Simulation summary

With transition-state theory on ωB97M-V//r2SCAN+rVV10, we obtain for (ethylcyclopentadienyl)(pyrrolyl)ruthenium adsorbed on a full inhibitor layer of bis(dimethylamino)dimethylsilane (bound by SiMe2(NMe2)2 + H* → SiC4H12N* + C2H7N; 0.7 per nm²) on methylated amorphous SiO2 with 2.8 × 10¹⁴ Si-CH3/cm² and 1.4 × 10¹⁴ OH/cm² (SiOCH model) (lateral cell area 1.45 nm², under 10 Pa of gas) (remark: not checked against measurements; one patch of a glass that a learned potential made; the slab may have a lower form; with estimated vibrations) a log10 of the equilibrium fractional coverage by the intact molecule, ignoring reactions (250 °C) of -7.3.
With r2SCAN+rVV10//rev-vdW-DF2, we obtain for the reaction Ir(C2H4)2(Cp)* → Ir(C2H4)(Cp)* + C2H4* on Ir(111) (remark: the same calculation in rev-vdW-DF2 missed its lab check; only an estimate, as no saddle converged) an activation barrier from the adsorbed reactant of 1.30 eV and an energy of the transition state relative to the gas-phase reactant of -0.09 eV.
Calculations on the reaction Rh(CH3)(PF3)2* + H* → Rh(PF3)2* + CH4* on Rh(111) with r2SCAN+rVV10//rev-vdW-DF2 (remark: the same calculation in rev-vdW-DF2 missed its lab check; the slab's lower magnetic state isn't used) yield an activation barrier from the separately adsorbed reactants of 0.74 eV.
Calculations on the gas-phase reaction TiH(NEtMe)3 → Ti(NEtMe)2 + HNEtMe with CCSD(T)//PBE0-D3(BJ) (remark: not checked against measurements) yield a reaction enthalpy at 298 K of 271.2 kJ/mol.
Calculations on surface decomposition of MoOCl2* to MoCl2* + O* on the Si termination of Mo5Si3(110) with optB88-vdW//rev-vdW-DF2 (remark: the same calculation in rev-vdW-DF2 missed its lab check) yield an activation barrier from the adsorbed reactant of 0.81 eV.
With r2SCAN+rVV10, we obtain for Gd,Ta-codoped polar orthorhombic ZrO2 (Pca2₁) with 12.5% Gd and 12.5% Ta on the cation sites (zero stress, one Zr24Gd4Ta4O64 SQS supercell, coherent switching, oxygen moving across the cation planes, Pbcm pathway) (remark: not checked against measurements) a switching barrier of 116.9 meV per formula unit, an energy of the reversed state relative to the start, with the dopants left in place of 0.5 meV per formula unit and a spontaneous polarization (half the charge switched along c) of 66.8 μC/cm².
Calculations on the AbbA CaB stacking configuration of the parallel ZrS2-on-GaSe bilayer (stacking written from the bottom layer up, anion sites capitalized, lattice mismatch fully accommodated by strain) with HSE06 on r2SCAN+rVV10 geometries (remark: not checked against measurements) yield a valence band maximum relative to the vacuum above (at 0.17 of the way from Γ to K) of -6.276 eV, a share of the valence band maximum on layer 1 from the bottom of 92 %, a share of the valence band maximum on layer 2 from the bottom of 8 %, a conduction band minimum relative to the vacuum above (at M) of -5.045 eV, a share of the conduction band minimum on layer 1 from the bottom of 1 % and a share of the conduction band minimum on layer 2 from the bottom of 99 %.
With r2SCAN+rVV10, we obtain for polar orthorhombic (Pca21) Hf0.5Zr0.5O2 with La on 6.25% of the cation sites and compensating vacancies on 1.56% of the O sites ((111) film at -3% biaxial strain, one quasi-random Hf15Zr15La2O63 cell, single domain, axis 1 the long one and 3 along the polarization as counted from fluorite) (remark: not checked against measurements) an elastic constant C11 of 405 GPa, an elastic constant C22 of 378 GPa, an elastic constant C33 of 380 GPa, an elastic constant C23 of 131 GPa, an elastic constant C13 of 142 GPa and an elastic constant C12 of 170 GPa.
Calculations on Ge–H bond cleavage in the germanium cluster model Ge(GeH3)2F-H by OH⁻ in aqueous solution (associative pathway, 3 additional explicit waters, etchant concentration 1 mol/L) with ωB97M-V/SMD//B3LYP-D4 (remark: this method missed its lab check; the change with temperature is unreliable; rough, as its top isn't a saddle; ωB97M-V's barriers for Ge and SiGe are far above those from measured etch rates) yield a Gibbs energy barrier at 80 °C (largest rise from the reactants or any minimum reached first) of 104.2 kJ/mol and a log10 of the Eyring rate per bond in s⁻¹ (80 °C, 1 mol/L of etchant) of -2.6.
With r2SCAN meta-GGA, we obtain for W on Ti's site in tetragonal PbTiO3 (P4mm) a distance from the W atom to its nearest neighbour, O (charge +2) of 1.76 Å and a displacement of the W atom from the lattice site (charge +2) of 0.18 Å.
Calculations on the reaction H2* → 2 H* on Si-terminated tetragonal MoSi2(112) precovered with 16.9 Si per nm² (periodic surface cell of 1.24 square nanometres) with r2SCAN+rVV10//rev-vdW-DF2 (remark: not checked against measurements; the surface itself rearranges; the layer rearranges into a lower form than its reference; the layer has a lower arrangement that the search missed) yield a reaction energy (each species adsorbed separately) of -1.57 eV.
With ωB97M-V//ωB97X-D3(BJ), we obtain for the gas-phase dissociative electron attachment e⁻ + Ir(CO)2(NO) → Ir(CO)(NO)⁻ + CO (remark: not checked against measurements; spin-contaminated) a thermochemical threshold energy at 0 K of 0.09 eV.
Calculations on anatase TiO2 with 1 Be for Ti and 2 F for O in 16 formula units (lowest arrangement found, stress-free, space group P1) with GGA-PBEsol (remark: not checked against measurements) yield a lowest zone-center optical phonon (48-atom cell, no LO-TO splitting) of 71 cm-1 and a highest zone-center optical phonon (48-atom cell, no LO-TO splitting) of 919 cm-1.
With harmonic transition-state theory on optB88-vdW//rev-vdW-DF2, we obtain for CHCHCCHCHC(ads) → CCHCHCCHC(ads) + H(ads) on the Ru(10-11) surface (remark: the same calculation in rev-vdW-DF2 missed its lab check on barriers) a log10 of the forward rate constant in s⁻¹ (200 °C) of 9.0, a log10 of the forward rate constant in s⁻¹ (300 °C) of 9.8, a log10 of the forward rate constant in s⁻¹ (400 °C) of 10.3 and a log10 of the backward rate constant in s⁻¹ (300 °C, per site at unit coverages) of 5.0.
Calculations on gaseous Pb(OH)2 (name: dihydroxolead) with ωB97X-D3(BJ) yield a Hirshfeld charge on the Pb atom of 0.59 e, a least positive Hirshfeld charge on one hydroxo ligand of -0.30 e and a most positive Hirshfeld charge on one hydroxo ligand of -0.28 e.
Calculations on P in an interstitial position (P_{i}) in wurtzite BeO with r2SCAN with HSE06 band edges (remark: a lower state may be missing; the host's gap may be too narrow) yield a transition level above valence band (+1/0) of 4.28 eV, a transition level below conduction band (+1/0) of 5.29 eV, a transition level above valence band (0/-1) of 5.79 eV and a transition level below conduction band (0/-1) of 3.77 eV.